{"compound": "Rh3CoGa4", "space_group": "P4/mmm", "system": "(110) surface, 6.3 Å film", "method": "r²SCAN", "density of states within about 0.2 eV of the Fermi energy [states/eV per atom]": 0.420, "spin polarization P close to the Fermi level [%]": -10.26, "max. atomic spin moment ms [Bohr magnetons]": 1.260}
{"compound": "TiPt5P", "space_group": "No. 123", "system": "neutral titanium-on-phosphorus antisite, 28-atom host supercell", "method": "BEEF-vdW", "density of states within about 0.4 eV of the Fermi energy [states/eV per atom]": 0.585}
{"compound": "CaPtGe", "space_group": "P31m", "system": "neutral Ca-on-Pt antisite (next to 6 Ca and 3 Ge), 27-atom cell", "method": "TM", "density of states within about 0.4 eV of the Fermi energy [states/eV per atom]": 0.439}
{"compound": "La2PtN2", "space_group": "No. 139", "system": "(110) face, 10.5 Å thick layer", "method": "MACE-MPA-0 (machine-learned potential)", "specific surface energy [J/m2]": 0.6}